{"formula": "HgKF₃", "sg": "R3c", "xc": "HSE06 hybrid DFT", "calculated direct band gap [eV]": 2.82, "calculated band gap including spin-orbit coupling [eV]": 2.68}
{"formula": "Ga₂Zn₃Ge₃As₈", "sg": "P4̄", "xc": "r2SCAN+rVV10", "mass per unit volume [g/cm^3]": 5.36, "formation energy ΔE_cp relative to the most competing phases [meV atom⁻¹]": 4, "E_coh per atom [eV/atom]": 3.25}
{"formula": "Ti₃Bi₂Na₂O₁₀", "sg": "Pc", "xc": "r2SCAN+rVV10, without spin-orbit coupling, averaged at 300 K, over all directions", "direction-averaged hole mass [m_e]": 6.18}
{"formula": "Al₅Ga₃O₁₂", "sg": "R3", "case": "(101̄4) surface plane", "xc": "r2SCAN meta-GGA", "surface energy per unit area [J m⁻²]": 1.79}
{"formula": "V₂Zr₂C₃", "sg": "C2/m", "xc": "r2SCAN meta-GGA", "modulus of elasticity in shear [GPa]": 135, "tensile modulus [GPa]": 332}
{"formula": "TeSe₄", "sg": "Cc", "case": "(112̄) surface plane", "xc": "r2SCAN+rVV10", "remark": "perhaps lowered by a distortion", "surface energy per unit area [J m⁻²]": 0.20}
{"formula": "α-SnTe", "case": "elements: metals", "xc": "r2SCAN+rVV10", "lowest formation energy of an A_B + B_A antisite defect pair [eV]": 1.58}
{"formula": "HfCa₂SiO₆", "sg": "P2₁/c", "case": "interstitial Cu (Cuᵢ)", "xc": "the study of a defect (r2SCAN, against HSE06's band edges)", "mid-gap defect formation energy in the most favourable chemical-potential limit [eV]": 4.75, "copper interstitial defect formation energy relative to the pure element, with the Fermi level at midgap [eV]": 4.75}
{"formula": "LiSmS2", "sg": "C2/m", "xc": "r2SCAN+rVV10", "mass per unit volume [g/cm^3]": 4.33, "formation energy ΔE_cp relative to the most competing phases [meV atom⁻¹]": 35}
{"formula": "Pd₂₃Ba₁₂B", "sg": "P3m1", "xc": "r2SCAN meta-GGA", "net magnetization [μB per atom]": 0.00}
{"formula": "Be₂GeSiP₄", "sg": "I4̄2m", "case": "interstitial H (Hᵢ)", "xc": "the study of a defect (r2SCAN+rVV10, against HSE06's band edges)", "mid-gap defect formation energy in the most favourable chemical-potential limit [eV]": 1.58}
{"formula": "TbCsBr₄", "sg": "P1̄", "xc": "HSE06 hybrid DFT", "remark": "4f levels left out", "calculated direct band gap [eV]": 4.94}
{"formula": "Ru2GaGe", "sg": "Fm-3m", "xc": "r2SCAN meta-GGA", "net magnetization [μB per atom]": 0.00}
{"formula": "Zn₄MgS₅", "sg": "Pmn2₁", "xc": "G0W0 from r2SCAN, before the exciton", "calculated fundamental gap from G0W0 without electron–hole interaction [eV]": 3.80}
{"formula": "GaAgSe₂", "sg": "P4̄m2", "case": "(001) surface plane", "xc": "r2SCAN+rVV10", "surface energy per unit area [J m⁻²]": 0.48}
{"formula": "Ga₆NiFe", "sg": "Pmn2₁", "case": "(111) surface plane", "xc": "r2SCAN meta-GGA", "remark": "on the FeGa2 side of (111), next to Fe", "r²SCAN barrier height ΔE‡ for dissociating adsorbed H₂ [eV]": 0.09, "transition-state (TS) energy for H₂ splitting at the r2SCAN level [eV]": -0.72, "E_FS(H₂ dissociation, adjacent fragments, r²SCAN) [eV]": -0.72}
{"formula": "Mg₄ON₂", "sg": "R3m", "xc": "r2SCAN+rVV10", "net magnetization [μB per atom]": 0.00}
{"formula": "CsSc2Zr2N5", "sg": "Cmmm", "xc": "r2SCAN meta-GGA", "volume [Å^3/atom]": 15.1}
{"formula": "cubic Dy₂Ge₂O₇", "xc": "r2SCAN meta-GGA", "volume [Å^3/atom]": 11.1}
{"formula": "ScBe₃N₃", "sg": "P6₃/mmc", "xc": "r2SCAN, harmonic", "r2SCAN wavenumber of the lowest Γ-point optical phonon (negative when imaginary) [cm⁻¹]": 127, "r2SCAN maximum zone-center phonon frequency without the nonanalytic correction [cm⁻¹]": 1122, "softest cell-doubling zone-boundary phonon in r2SCAN (imaginary frequencies given as negative) [cm⁻¹]": 78, "frequency of the leading phonon instability in r²SCAN (negative, 0 if no mode is unstable) [cm⁻¹]": 0, "highest r2SCAN phonon frequency [cm⁻¹]": 1124, "mode-averaged phonon frequency ω_avg from the r2SCAN meta-GGA [cm⁻¹]": 530}
{"formula": "Sb3SeBr7", "sg": "P3m1", "xc": "the study of doping limits (r2SCAN+rVV10, against HSE06's band edges)", "p-type Fermi level limit above E_v [eV]": 0.78}
{"formula": "In₃Se₄S", "sg": "Cm", "xc": "r2SCAN+rVV10", "mass per unit volume [g/cm^3]": 5.35, "E_coh per atom [eV/atom]": 3.30, "density of states at the Fermi level [per eV per atom]": 0.33}
{"formula": "Bi₃Li₂RbSe₆", "sg": "C2/m", "xc": "HSE06 hybrid DFT", "calculated bandgap energy [eV]": 1.69}
{"formula": "W₂HfO₆", "sg": "Pbcn", "xc": "r2SCAN meta-GGA", "volume [Å^3/atom]": 11.4}
{"formula": "Ru₄Ca₂SrSi₄", "sg": "I4mm", "xc": "r2SCAN meta-GGA", "modulus of elasticity in shear [GPa]": 46, "tensile modulus [GPa]": 111}
{"formula": "TiMg₂₆O₂₇", "sg": "Fm3̄m", "xc": "r2SCAN meta-GGA", "calculated bandgap energy [eV]": 0.87}
{"formula": "orthorhombic Sr2Ge", "sg": "Pnma", "case": "(011) surface", "xc": "r2SCAN meta-GGA", "surface energy per unit area [J m⁻²]": 0.63}
{"formula": "ZnNa₂B₂O₅", "sg": "C2/c", "xc": "r2SCAN meta-GGA", "net magnetization [μB per atom]": 0.00}
{"formula": "Ti₇Mg₄N₁₂", "sg": "C2", "xc": "r2SCAN meta-GGA", "modulus of elasticity in shear [GPa]": 146, "tensile modulus [GPa]": 351}
{"formula": "Nb₂N₃", "sg": "Fddd", "xc": "r2SCAN meta-GGA", "calculated bandgap energy [eV]": 0.00}
{"formula": "CsSb", "sg": "Cmcm", "expt.": "CsSb (P212121): density = 4.58 g/cm³ (X-ray)", "xc": "HSE06+D3", "mass per unit volume [g/cm^3]": 4.93, "formation energy ΔE_cp relative to the most competing phases [meV atom⁻¹]": 30}
{"formula": "PaTh₂P₄", "sg": "I4̄2d", "case": "(001) surface plane", "xc": "r2SCAN meta-GGA", "surface energy per unit area [J m⁻²]": 1.21}